At the r2SCAN ΔSCF level, an In atom (neighbours O at 2.03, 2.10, 2.10, 2.29 and 2.36 Å; nearest metal Zn at 3.08 Å; 2.25 Å from the defect) at an O vacancy (charge +2; the missing O was bonded to 1 In and 1 Ga; nearest metals In at 2.3 Å, Zn at 2.9 Å, Ga at 3.1 Å, In at 3.2 Å and In at 3.3 Å) in melt-quenched amorphous InGaZnO4 (quench rate 3 K/ps) (remark: not checked against measurements; a learned potential made the glass; includes a lasting rearrangement of the glass; without the cell's charged background, about 0.2 eV higher per unit of positive charge) shows an In 3d BE shift vs. mean In BE of the defect-free film of 0.65 eV.

At the r2SCAN ΔSCF on HSE06 geometries level, an In atom (bonded to 5 O at 1.97 to 2.34 Å; 3.1 Å from the defect's centre; 0.4 Å into the amorphous SiO2 from the interface) at an O vacancy with added H and F (charge +2; 0.3 Å into the amorphous InGaZnO4 from the interface) in a stack of all-amorphous SiO2-on-InGaZnO4 stack (remark: atoms' shifts narrowly missed their lab check; one small model of the interface; includes a wider rearrangement of the stack) shows an In 3d binding energy shift with respect to the same atom without the defect of 0.81 eV.

At the r2SCAN ΔSCF level, an In atom (with a share of the trapped electrons; neighbours O at 2.16, 2.18, 2.31 and 2.57 Å; nearest metal Zn at 2.68 Å; 2.62 Å from the defect) at an O vacancy holding one H (charge -1; as H on metal; the missing O was bonded to 2 In and 2 Zn; nearest metals Zn at 1.8 Å, Zn at 1.9 Å, In at 2.1 Å, In at 2.6 Å and Zn at 3.7 Å) in amorphous In-Ga-Zn oxide (In:Ga:Zn = 3:1:1) (remark: not checked against measurements; a learned potential made the glass; it may ionize in a larger cell; metals trap two of the electrons, and in HSE06 such forms are almost never as stable as charge +1; without the cell's charged background, about 0.2 eV higher per unit of positive charge) shows an In 3d BE shift vs. mean In BE of the defect-free film of -0.69 eV.

According to HSE06 ΔSCF on r2SCAN geometries, Ag on Cd's site next to In on Cd's site in zinc-blende CdTe in F-43m (charge 0, atom: In with 4 Te at 2.80 to 2.84 Å, part of the defect) (remark: such values missed their lab check, which had only other elements) has an In 3d core-level binding energy shift relative to substitutional In on the Cd site in charge state +1 of -0.32 eV.

According to LAK ΔSCF on r2SCAN geometries, an In atom (neighbours O at 2.08, 2.10, 2.12 and 2.15 Å; H at 1.98 Å; nearest metal Zn at 2.82 Å; 1.98 Å from the defect) at an O vacancy holding one H (charge +1; as H on metal; the missing O was bonded to 2 In, 1 Ga and 1 Zn; nearest metals In at 2.0 Å, In at 2.1 Å, Ga at 2.7 Å, Zn at 2.9 Å and Zn at 3.0 Å) in amorphous phase of In-Ga-Zn-O with 3:2:1 cation stoichiometry (remark: not checked against measurements; a learned potential made the glass; without the cell's charged background, about 0.2 eV higher per unit of positive charge) has an In 3d BE shift vs. mean In BE of the defect-free film of -0.29 eV.

At the r2SCAN ΔSCF level, an In atom (neighbours O at 2.07, 2.22, 2.24 and 2.29 Å; H at 1.78 Å; nearest metal In at 3.29 Å; 1.78 Å from the defect) at an O vacancy holding two H (charge +2; as one H on metal and a hydroxyl; the missing O was bonded to 3 In and 1 Zn; nearest metals In at 2.0 Å, Zn at 2.3 Å, In at 2.4 Å, In at 2.8 Å and Zn at 2.8 Å) in amorphous phase of In-Ga-Zn-O with 2:1:3 cation stoichiometry (remark: not checked against measurements; a learned potential made the glass; without the cell's charged background, about 0.2 eV higher per unit of positive charge) shows an In 3d BE shift vs. mean In BE of the defect-free film of 0.40 eV.

At the r2SCAN ΔSCF level, the nearest metal to an H on metal at an O vacancy holding two H (charge 0) in amorphous phase of In-Ga-Zn-O with 5:1:6 cation stoichiometry (remark: not checked against measurements; a learned potential made the glass; most sites include a lasting rearrangement of the glass) shows a mean shift in In 3d core-electron binding energy (ΔCEBE) across 4 sites where the atom is indium, measured from that element's average in the defect-free film of 0.00 eV, a min. ΔBE(In 3d) (4 In sites, vs. mean In BE of the defect-free film) of -0.17 eV, an In 3d chemical shift with respect to the average In 3d binding energy in the defect-free film, highest of 4 sites where that atom is indium of 0.11 eV and a 1σ spread of the In 3d core-level binding-energy shift over 4 sites where that atom is In of 0.13 eV.

According to r2SCAN ΔSCF, a metal with a share of the trapped electrons at an O vacancy holding one H (charge -1; with two electrons trapped on metals) in indium zinc oxide (amorphous, 2 In per 1 Zn) (remark: not checked against measurements; a learned potential made the glass; without the cell's charged background, about 0.2 eV higher per unit of positive charge; most sites may ionize in a larger cell; some sites aren't minima in HSE06; some sites include a lasting rearrangement of the glass; most sites are probably less stable than at charge +1) has a mean shift in In 3d core-electron binding energy (ΔCEBE) across 32 sites where the atom is indium, measured from that element's average in the defect-free film of -0.31 eV, a min. ΔBE(In 3d) (32 In sites, vs. mean In BE of the defect-free film) of -0.70 eV, an In 3d chemical shift with respect to the average In 3d binding energy in the defect-free film, highest of 32 sites where that atom is indium of 0.12 eV, a mean In 3d core-level binding-energy shift over the 5 sites bonded to 3 O (relative to the In mean in the defect-free film) of -0.36 eV, an In 3d core-level binding energy shift relative to the In average in the defect-free film, averaged over the 8 sites bonded to 3 O and 1 H of -0.20 eV and a mean In 3d core-level binding-energy shift over the 16 sites bonded to 4 O (relative to the In mean in the defect-free film) of -0.30 eV.

At the r2SCAN ΔSCF level, an In atom (neighbours O at 2.08, 2.09, 2.13, 2.21, 2.21 and 2.64 Å; nearest metal Ga at 3.25 Å; 2.59 Å from the defect) at interstitial H (charge +1; as a hydroxyl; nearest metals Ga at 2.2 Å, In at 2.6 Å, In at 2.6 Å, In at 2.7 Å and In at 2.7 Å) in indium gallium oxide (amorphous, 3 In per 1 Ga) (remark: not checked against measurements; a learned potential made the glass; without the cell's charged background, about 0.2 eV higher per unit of positive charge) shows an In 3d BE shift vs. mean In BE of the defect-free film of 0.34 eV.

According to LAK ΔSCF on r2SCAN geometries, the nearest metal to an H on metal at an O vacancy holding one H (charge +1) in indium zinc oxide (amorphous, 5 In per 1 Zn) (remark: not checked against measurements; a learned potential made the glass; without the cell's charged background, about 0.2 eV higher per unit of positive charge; some sites include a lasting rearrangement of the glass) has a mean shift in In 3d core-electron binding energy (ΔCEBE) across 14 sites where the atom is indium, measured from that element's average in the defect-free film of 0.24 eV, a min. ΔBE(In 3d) (14 In sites, vs. mean In BE of the defect-free film) of -0.28 eV, an In 3d chemical shift with respect to the average In 3d binding energy in the defect-free film, highest of 14 sites where that atom is indium of 0.45 eV, an In 3d core-level binding energy shift relative to the In average in the defect-free film, averaged over the 7 sites bonded to 4 O and 1 H of 0.34 eV, an In 3d core-level binding energy shift relative to the In average in the defect-free film, averaged over the 6 sites bonded to 5 O and 1 H of 0.09 eV and a mean shift in Zn 2p core-electron binding energy (ΔCEBE) across 7 sites where the atom is zinc, measured from that element's average in the defect-free film of 0.44 eV.

According to HSE06 ΔSCF on r2SCAN geometries, an In atom (with a share of the trapped electrons; neighbours O at 2.15, 2.23, 2.29 and 2.31 Å; nearest metal Zn at 2.72 Å; 1.51 Å from the defect) at an O vacancy (charge 0; the missing O was bonded to 2 In and 2 Zn; nearest metals In at 1.5 Å, Zn at 1.8 Å, Zn at 2.2 Å, Ga at 3.0 Å and In at 3.1 Å) in amorphous phase of In-Ga-Zn-O with 1:1:4 cation stoichiometry (remark: not checked against measurements; a learned potential made the glass) has an In 3d BE shift vs. mean In BE of the defect-free film of -0.68 eV.

According to LAK ΔSCF on r2SCAN geometries, an In atom (with a share of the trapped electrons; neighbours O at 2.16, 2.33, 2.41 and 2.51 Å; nearest metal In at 2.86 Å; 2.0 Å from the defect) at an O vacancy holding one H (charge -1; as H on metal; the missing O was bonded to 3 In and 1 Zn; nearest metals In at 2.0 Å, In at 2.0 Å, Zn at 2.3 Å, In at 2.5 Å and In at 3.7 Å) in amorphous In-Ga-Zn oxide (In:Ga:Zn = 5:1:3) (remark: not checked against measurements; a learned potential made the glass; it may ionize in a larger cell; metals trap two of the electrons, and in HSE06 such forms are almost never as stable as charge +1; without the cell's charged background, about 0.2 eV higher per unit of positive charge) has an In 3d BE shift vs. mean In BE of the defect-free film of -0.35 eV.

According to r2SCAN ΔSCF, an In atom (neighbours O at 2.05, 2.05, 2.10 and 2.17 Å; nearest metal Ga at 3.22 Å; 2.55 Å from the defect) at an O vacancy (charge +2; the missing O was bonded to 3 In and 1 Zn; nearest metals Zn at 2.4 Å, In at 2.4 Å, In at 2.5 Å, In at 2.7 Å and In at 2.9 Å) in amorphous In-Ga-Zn oxide (In:Ga:Zn = 1:3:6) (remark: not checked against measurements; a learned potential made the glass; includes a lasting rearrangement of the glass; without the cell's charged background, about 0.2 eV higher per unit of positive charge) has an In 3d BE shift vs. mean In BE of the defect-free film of 0.67 eV.

According to HSE06 ΔSCF, an In atom (bonded to 4 O at 2.03 to 2.12 Å; 3.4 Å from the defect's centre; 5.6 Å into the amorphous InGaZnO4 from the other interface) at an O vacancy (charge +2; 6.3 Å into the amorphous InGaZnO4 from the interface) in a stack of all-amorphous HfO2-on-InGaZnO4 stack (remark: atoms' shifts narrowly missed their lab check; one small model of the interface; includes a wider rearrangement of the stack; atoms move off their sites) has an In 3d binding energy shift relative to the average inside the defect-free amorphous InGaZnO4 of 1.03 eV.

At the r2SCAN ΔSCF level, an In atom (with a share of the trapped electrons; neighbours O at 2.15, 2.15, 2.16 and 2.32 Å; nearest metal Ga at 2.96 Å; 1.74 Å from the defect) at an O vacancy (charge 0; the missing O was bonded to 3 In and 1 Ga; nearest metals In at 1.7 Å, Ga at 1.8 Å, In at 2.2 Å, In at 2.6 Å and Ga at 3.0 Å) in indium gallium oxide (amorphous, 1 In per 1 Ga) (remark: not checked against measurements; a learned potential made the glass) shows an In 3d BE shift vs. mean In BE of the defect-free film of -0.81 eV.

According to LAK ΔSCF on r2SCAN geometries, an In atom (with a share of the trapped electrons; neighbours O at 2.09, 2.20, 2.31 and 2.32 Å; nearest metal In at 2.89 Å; 2.71 Å from the defect) at interstitial H (charge -1; as a hydroxyl; nearest metals Ga at 2.5 Å, In at 2.7 Å, In at 2.9 Å, In at 2.9 Å and In at 2.9 Å) in amorphous In-Ga-Zn oxide (In:Ga:Zn = 10:1:1) (remark: not checked against measurements; a learned potential made the glass; metals trap two of the electrons, and in HSE06 such forms are almost never as stable as charge +1; without the cell's charged background, about 0.2 eV higher per unit of positive charge) has an In 3d BE shift vs. mean In BE of the defect-free film of -0.32 eV.

According to r2SCAN ΔSCF, an In atom (neighbours O at 2.07, 2.11, 2.22, 2.22, 2.26 and 2.30 Å; nearest metal Ga at 3.06 Å; 2.69 Å from the defect) at interstitial H (charge +1; as a hydroxyl; nearest metals In at 2.4 Å, In at 2.6 Å, In at 2.7 Å, Ga at 2.8 Å and Ga at 2.8 Å) in amorphous In-Ga-Zn oxide (In:Ga:Zn = 4:1:1) (remark: not checked against measurements; a learned potential made the glass; includes a lasting rearrangement of the glass; without the cell's charged background, about 0.2 eV higher per unit of positive charge) has an In 3d BE shift vs. mean In BE of the defect-free film of 0.23 eV.

At the LAK ΔSCF on r2SCAN geometries level, an In atom (with a share of the trapped electrons; neighbours O at 2.17, 2.26, 2.27 and 2.43 Å; nearest metal Zn at 2.80 Å; 1.64 Å from the defect) at an O vacancy (charge 0; the missing O was bonded to 1 In and 2 Zn; nearest metals Zn at 1.6 Å, In at 1.6 Å, Zn at 1.9 Å, Ga at 3.4 Å and Ga at 3.6 Å) in amorphous phase of In-Ga-Zn-O with 1:2:1 cation stoichiometry (remark: not checked against measurements; a learned potential made the glass) shows an In 3d BE shift vs. mean In BE of the defect-free film of -0.20 eV.